Computed values

monoclinic ScCdMgLiTe4 (C2) / LDA (remark: doubtful: it includes the strain energy of another functional's geometry) / ΔE_mix vs. I-42m LiCd2ScTe4 and I-42m LiMg2ScTe4: 0.376 meV atom⁻¹